DFT results

SiO2 on the polar faces of GaN, O atom (bonded to 1 Si at 1.65 Å and 2 Ga at 1.98 to 2.00 Å; 3.0 Å from the defect's centre; 0.6 Å into the amorphous SiO2 from the interface at the Ga face (0001) of GaN) at an N vacancy with added O (charge +1; 1.3 Å into the GaN from the interface at the Ga face (0001) of GaN) in a stack; r2SCAN ΔSCF on HSE06 geometries (remark: atoms' shifts narrowly missed their lab check; one small model of the interface); ΔEB(O 1s) relative to the same atom in the defect-free system 0.76 eV
amorphous Ga2O3, O atom (bonded to 3 Ga; 2.81 Å from the defect) at an O vacancy holding two H (charge +2; as one H on metal and a hydroxyl; the missing O was bonded to 3 Ga; nearest metals Ga at 1.9 Å, Ga at 2.3 Å, Ga at 2.5 Å, Ga at 2.7 Å and Ga at 2.9 Å); HSE06 on r2SCAN geometries (remark: such values missed their lab check; a learned potential made the glass); ¹⁷O quadrupolar coupling constant C_Q 5.21 MHz